DFT results

We ran DFT (PBEsol) on a neutral titanium vacancy defect (site 2 of 2) in NASICON-type Ti4PbP6O24 (35-atom cell, from the pure elements) and found that its formation energy is 17.05 eV. We ran DFT (PBEsol) on neutral silicon on the cobalt site in fluorite-type CoSi2 (24-atom cell, Co-rich) and found that its formation energy is 3.26 eV. We ran PET-OMat-S (machine-learned potential) on a neutral titanium vacancy defect in TiSi (space group Cmmm, No. 65) (32-atom cell, Ti-rich) and found that its formation energy is 1.48 eV. We ran DFT (PBEsol) on a neutral indium vacancy defect in InSc2YN4 (space group I-4m2, No. 119) (under -0.75% of biaxial strain in the (001) plane, 40-atom cell, from the pure elements) and found that its formation energy is 4.45 eV. We ran PET-OMat-S+D3(BJ) (machine-learned potential) on a neutral I vacancy in gamma-CuI (space group F-43m) (32-atom cell, I-rich) and found that its formation energy is 3.00 eV. When neutral yttrium on the scandium site (site 2 of 2) in AlSc2Y3N6 (space group P3m1, No. 156) (36-atom cell, from the pure elements) is calculated with r2SCAN meta-GGA (remark: doubtful: it includes the strain energy of another functional's geometry), the formation energy is 0.55 eV. When a neutral N vacancy (site 3 of 6) in In2Ga3AlN6 (space group P3m1) (48-atom cell, from the pure elements) is calculated with r²SCAN+rVV10 (remark: doubtful: it includes the strain energy of another functional's geometry), the formation energy is 3.11 eV. When a neutral copper vacancy defect (site 2 of 3) in η2-CuAl (30-atom cell, Cu-rich) is calculated with DFT (PBE), the formation energy is 0.89 eV.